Computed values

crystal; case; theory; remark; result
unsupported (111) nanosheet comprising 5 cationic layers of m-ZrO2 (P21/c); lateral cell dimensions optimized, as-cut areas used, no adsorbates; r²SCAN+rVV10; "not checked against measurements; the k-mesh can miss a band edge"; "ionization energy averaged over both surfaces 7.18 eV; electron affinity averaged over both surfaces 2.89 eV; theoretical bandgap (counting any surface states) 4.28 eV"
unsupported (010) nanosheet comprising 6 cationic layers of m-Hf0.5Zr0.5O2 (P21/c); Hf/Zr in alternate layers, double-sided adsorption, 1 HCl per side, cell area 27 Å²; HSE06 on r²SCAN+rVV10 geometries; "this method missed its lab check; sensitive to the arrangement of H; the k-mesh can miss a band edge"; "bulk-referenced IP of the surface with the higher vacuum energy 9.11 eV; ionisation potential from the bulk valence band maximum at the lower-vacuum-level face 9.06 eV"
unsupported (110) nanosheet comprising 8 cationic layers of m-HfO2 (P21/c); surface excess of 1 O per 38 Å² on each side, as peroxo species; one-shot HSE06 on r²SCAN+rVV10 orbitals and geometries; "this method missed its lab check; the k-mesh can miss a band edge"; bulk-referenced ionization potential (average of the two surfaces) 7.36 eV
isolated slab of 6 cation layers cleaved from bulk rutile TiO2 (P42/mnm) along the (100) plane; under +2% biaxial strain, clean surfaces; r²SCAN+rVV10; "not checked against measurements; the k-mesh can miss a band edge"; "ionization energy averaged over both surfaces 7.81 eV; electron affinity averaged over both surfaces 5.24 eV; theoretical bandgap (counting any surface states) 2.58 eV"